First-principles data

We ran DFT (r2SCAN) on YPd$_{5}$Bi$_{2}$ (space group I4/mmm, no. 139) (face: (0 0 1)) and found that its area-averaged γ of the equilibrium crystal shape (ECS) is 0.35 J/m2, its fraction of the Wulff shape covered by the predominant {hkl} family is 78 %, its degree of flatness of the equilibrium particle shape is 6.89, its degree of elongation of the equilibrium particle shape is 1, its sphericity of the Wulff shape is 0.54 and its formation energy at a particle size of 5 nm is -0.432 eV/atom.

When LiNbCu$_{2}$ (space group I$\bar{4}$, no. 82) (face: (0 0 1)) is calculated with DFT (r2SCAN), the area-averaged γ of the equilibrium crystal shape (ECS) is 0.78 J/m2, the fraction of the Wulff shape covered by the predominant {hkl} family is 61 %, the degree of flatness of the equilibrium particle shape is 3.15, the degree of elongation of the equilibrium particle shape is 1, the sphericity of the Wulff shape is 0.73 and the formation energy at a particle size of 5 nm is 0.242 eV/atom.

We ran r2SCAN+rVV10 on Ba$_{2}$HfS$_{4}$ (space group I4/mmm, no. 139) and found that its area-averaged γ of the equilibrium crystal shape (ECS) is 0.61 J/m2, its fraction of the Wulff shape covered by the predominant {hkl} family is 38 %, its degree of flatness of the equilibrium particle shape is 1.19, its degree of elongation of the equilibrium particle shape is 1, its sphericity of the Wulff shape is 0.88 and its formation energy at a particle size of 5 nm is -2.118 eV/atom.

When YFe$_{11}$Al (space group P4/nmm, no. 129) is calculated with DFT (r2SCAN), the area-averaged γ of the equilibrium crystal shape (ECS) is 1.33 J/m2, the fraction of the Wulff shape covered by the predominant {hkl} family is 56 %, the degree of flatness of the equilibrium particle shape is 2.42, the degree of elongation of the equilibrium particle shape is 1 and the formation energy at a particle size of 5 nm is 0.137 eV/atom.

When Y$_{23}$Ir$_{20}$ (space group P$\bar{3}$m1, no. 164) is calculated with DFT (r2SCAN), the area-averaged γ of the equilibrium crystal shape (ECS) is 0.89 J/m2, the fraction of the Wulff shape covered by the predominant {hkl} family is 60 %, the degree of flatness of the equilibrium particle shape is 2.68, the degree of elongation of the equilibrium particle shape is 1, the sphericity of the Wulff shape is 0.75 and the formation energy at a particle size of 5 nm is -0.659 eV/atom.

We ran r2SCAN+rVV10 on Ca5Te3 (space group I4/mmm) and found that its area-averaged γ of the equilibrium crystal shape (ECS) is 0.42 J/m2, its fraction of the Wulff shape covered by the predominant {hkl} family is 62 %, its degree of flatness of the equilibrium particle shape is 1.21, its degree of elongation of the equilibrium particle shape is 1 and its formation energy at a particle size of 5 nm is -1.212 eV/atom.

We ran DFT (r2SCAN) on Ba$_{2}$Gd$_{2}$W$_{6}$Si$_{6}$C$_{3}$I (space group P4/mmm, no. 123) and found that its area-averaged γ of the equilibrium crystal shape (ECS) is 0.51 J/m2, its fraction of the Wulff shape covered by the predominant {hkl} family is 77 %, its degree of flatness of the equilibrium particle shape is 6.41, its degree of elongation of the equilibrium particle shape is 1, its sphericity of the Wulff shape is 0.55 and its formation energy at a particle size of 5 nm is -0.323 eV/atom.

When InTiTe$_{2}$ (space group R$\bar{3}$m, no. 166) is calculated with r2SCAN+rVV10 (remark: with most of the surface rearranged), the area-averaged γ of the equilibrium crystal shape (ECS) is 0.41 J/m2, the fraction of the Wulff shape covered by the predominant {hkl} family is 34 %, the degree of elongation of the equilibrium particle shape is 1, the sphericity of the Wulff shape is 0.96 and the formation energy at a particle size of 5 nm is -0.485 eV/atom.

When PrRuGe (space group P4/nmm) (face: (0 0 1)) is calculated with DFT (r2SCAN), the area-averaged γ of the equilibrium crystal shape (ECS) is 0.93 J/m2, the fraction of the Wulff shape covered by the predominant {hkl} family is 49 %, the degree of flatness of the equilibrium particle shape is 2.43, the degree of elongation of the equilibrium particle shape is 1, the sphericity of the Wulff shape is 0.82 and the formation energy at a particle size of 5 nm is -0.523 eV/atom.

We ran DFT (r2SCAN) on KMo$_{14}$Se$_{4}$ (space group P4/mmm, no. 123) and found that its area-averaged γ of the equilibrium crystal shape (ECS) is 0.67 J/m2, its fraction of the Wulff shape covered by the predominant {hkl} family is 68 %, its degree of flatness of the equilibrium particle shape is 4.25, its degree of elongation of the equilibrium particle shape is 1, its sphericity of the Wulff shape is 0.66 and its formation energy at a particle size of 5 nm is -0.016 eV/atom.

We ran r2SCAN+rVV10 on KSc18Te21 (space group P-62m) and found that its area-averaged γ of the equilibrium crystal shape (ECS) is 0.39 J/m2, its fraction of the Wulff shape covered by the predominant {hkl} family is 63 %, its degree of flatness of the equilibrium particle shape is 3.21, its degree of elongation of the equilibrium particle shape is 1, its sphericity of the Wulff shape is 0.71 and its formation energy at a particle size of 5 nm is -1.272 eV/atom.

We ran DFT (r2SCAN) on Hf$_{5}$Tl$_{2}$B$_{8}$ (space group R$\bar{3}$m, no. 166) and found that its area-averaged γ of the equilibrium crystal shape (ECS) is 0.90 J/m2, its fraction of the Wulff shape covered by the predominant {hkl} family is 75 %, its degree of flatness of the equilibrium particle shape is 5.59, its degree of elongation of the equilibrium particle shape is 1, its sphericity of the Wulff shape is 0.58 and its formation energy at a particle size of 5 nm is -0.679 eV/atom.

We ran r2SCAN+rVV10 on CsAsS$_{3}$ (space group Immm, no. 71) and found that its area-averaged γ of the equilibrium crystal shape (ECS) is 0.16 J/m2, its fraction of the Wulff shape covered by the predominant {hkl} family is 49 %, its degree of flatness of the equilibrium particle shape is 1.29, its degree of elongation of the equilibrium particle shape is 1.15, its sphericity of the Wulff shape is 0.84 and its formation energy at a particle size of 5 nm is -0.581 eV/atom.

We ran r2SCAN+rVV10 on In$_{3}$Nb$_{2}$O$_{4}$ (space group P$\bar{3}$m1, no. 164) and found that its area-averaged γ of the equilibrium crystal shape (ECS) is 0.88 J/m2, its fraction of the Wulff shape covered by the predominant {hkl} family is 48 %, its degree of flatness of the equilibrium particle shape is 2.24, its degree of elongation of the equilibrium particle shape is 1, its sphericity of the Wulff shape is 0.83 and its formation energy at a particle size of 5 nm is -1.726 eV/atom.

We ran DFT (r2SCAN) on ilmenite-type MgTiO$_{3}$ and found that its area-averaged γ of the equilibrium crystal shape (ECS) is 1.28 J/m2, its fraction of the Wulff shape covered by the predominant {hkl} family is 35 %, its degree of flatness of the equilibrium particle shape is 1.3, its degree of elongation of the equilibrium particle shape is 1, its sphericity of the Wulff shape is 0.94 and its formation energy at a particle size of 5 nm is -3.136 eV/atom.

When KSc24Te27 (space group P-62m) is calculated with r2SCAN+rVV10, the area-averaged γ of the equilibrium crystal shape (ECS) is 0.40 J/m2, the fraction of the Wulff shape covered by the predominant {hkl} family is 64 %, the degree of flatness of the equilibrium particle shape is 3.27, the degree of elongation of the equilibrium particle shape is 1, the sphericity of the Wulff shape is 0.71 and the formation energy at a particle size of 5 nm is -1.266 eV/atom.